Simulation summary

Within PBEsol, the (11-20) YCaSeS surface (space group R3m) (5.9 Å thick film) is found to have a surface formation energy of 1.1 J m⁻².
the (010) Ni4PtFe2 surface (space group Cm) (5.1 Å thick film) was studied in r2SCAN+rVV10 (remark: doubtful: it includes the strain energy of another functional's geometry), where its surface formation energy equals 2.6 J m⁻².
the (010) Pd3MgP surface (space group P21/m) (7.8 Å thick film) was studied in HSE06 (remark: doubtful: it includes the strain energy of another functional's geometry), where its surface formation energy equals 1.1 J m⁻².
the (010) CdMg2S2Se surface (space group Cmc21) (3.6 Å thick film) was studied in HISS (remark: doubtful: it includes the strain energy of another functional's geometry), where its surface formation energy equals 0.4 J m⁻².